First-principles data

* α-cristobalite SiO₂(101) surface with 4.9 single silanol groups per nm², ordered monolayer of the aminosilane C12H29NSi (O-H* + R-SiMe2(NMe2) → O-SiMe2R* + HNMe2, R = octyl), 2.45 molecules per nm², 2 per cell: rev-vdW-DF2 number of gauche dihedrals in the tail chains 0 per cell, average number of bonds to the surface 1 per molecule, mean d(Si_mol–O_surf) 1.69 angstrom